Computed values

| Crystal | Case | Functional | Remark | Shortest bond length Ti-Si [Å] | Longest bond length Ti-Si [Å] | Shortest bond length Ti-C (to the adsorbate) [Å] | Longest bond length Ti-C (to the adsorbate) [Å] |
|---|---|---|---|---|---|---|---|
| bare C54-TiSi2(001) | surface Ti atom (bonded to 8 Si, and to 5 C of the adsorbate; 0.5 Å above the adsorbate-free surface's top heavy atom) beside intact adsorbed CoCp2, coverage 0.64 per nm² | r²SCAN+rVV10 | the thin slab distorts; the surface is metastable, as it has a lower form; partly dissociated, with a bond stretched by over 18% | 2.74 | 3.07 | 2.33 | 2.46 |